[r2SCAN] amorphous In-Ga-Zn-O (In:Ga:Zn = 3:1:1), In atom (bonded to 6 O; 3.36 Å from the defect) at interstitial H (charge -1; as H on metal; nearest metals In at 1.8 Å, In at 2.2 Å, Ga at 2.6 Å, In at 2.8 Å and In at 3.4 Å) (remark: such values missed their lab check, which had only other elements; a learned potential made the glass; usually not the lowest form at this charge; includes a lasting rearrangement of the glass): ¹¹⁵In quadrupolar coupling constant C_Q = 177 MHz, quadrupolar asymmetry = 0.48
[DD-PBE0 on HSE06 geometries] beta-N₄Si₃ [P6₃/m], Va_N defect, charge +2, spin 1/2, on the N site with 3 Si at a mean 1.73 Å, about Cs symmetry, nucleus: Si with 3 N at 1.68 Å, 3.5 Å from the atom with the most spin (remark: this charge is never the stable one): site spin magnetisation (Voronoi-cell integration) = 0.194 electrons
[ωB97X-D3(BJ)] the transition state of the gas-phase protolysis SiHCl3 + HCOOH → SiHCl2OCHO + HCl, singlet path: length of the developing hydrogen–chlorine bond = 1.91 angstrom, Mayer bond order of the forming H-Cl bond = 0.23
[transition-state theory on HSE06-D3(BJ)//r²SCAN+rVV10] H/Si(100)-(2×1) at one H per dimer atom, reaction SiH3Me → SiH2Me* + H* (opening one of the surface's Si-Si bonds; SiH3Me = methylsilane), in-plane cell area 1.18 nm², pressure of the gas 10 Pa (remark: r2SCAN+rVV10 missed its lab check on sticking probabilities): Arrhenius activation energy at 250 °C, relative to the adsorbed state = 2.19 eV, log10 of the surface reaction rate constant relative to the adsorbed state, k in s⁻¹, T = 250 °C = -8.2, log10 kr (reverse reaction, kr in s⁻¹) at 250 °C = -7.9, log10 of the reaction probability per impingement at T = 250 °C = -20.8